Computed values

compound, symmetry, case, theory, remark, result
wurtzite indium phosphide, -, +1.5% [0001]/[11̄00] shear strain, SevenNet-l3i5 (machine-learned potential), -, strain energy E_s 0.591 meV atom⁻¹; shear stress 0.480 GPa
Ti₆ZnGa, "Pm3̄, #200", +1.5% isotropic strain within the (001) plane, PET-OMat-S (machine-learned potential), -, "strain energy E_s 5.930 meV atom⁻¹; average in-plane normal stress (+ tensile, − compressive) 3.729 GPa"
Sc6S2OSe6, Imm2, -3.6% biaxial strain in the (001) plane, PET-MAD-S 1.6 (machine-learned potential), -, "strain energy E_s 5.608 meV atom⁻¹; average in-plane normal stress (+ tensile, − compressive) -0.827 GPa"
Sr₂PtNiO₆, "R3̄, #148", -1.5% isotropic strain within the (112̄0) plane, r2SCAN, -, "strain energy E_s 4.204 meV atom⁻¹; average in-plane normal stress (+ tensile, − compressive) -3.715 GPa"
Ti₅Co₆Ni, "Immm, #71", +2.25% [010]/[100] shear strain, EAM (force field), doubtful: it relaxed to a cell whose proportions differ from the given one's by over 8%, strain energy E_s 2.085 meV atom⁻¹; shear stress 2.174 GPa
ZrMn₂Zn₃, "P4/mmm, #123", -3% isotropic strain within the (001) plane, PET-OMat-S (machine-learned potential), -, "strain energy E_s 3.502 meV atom⁻¹; average in-plane normal stress (+ tensile, − compressive) -1.097 GPa"
ordered SnZn₀.₅Cd₀.₅Te₂, "P3m1, #156", "(0001)-plane biaxial strain: +2%, cell clamped out of plane", r2SCAN+rVV10, -, "strain energy E_s 5.460 meV atom⁻¹; average in-plane normal stress (+ tensile, − compressive) 1.303 GPa"
ordered Zr₀.₅Ti₀.₅O₂, "P4̄2₁m, #113", uniaxial [001] strain of +1%, rigid-ion Morse (force field), -, strain energy E_s 1.471 meV atom⁻¹; tension-positive uniaxial stress 4.038 GPa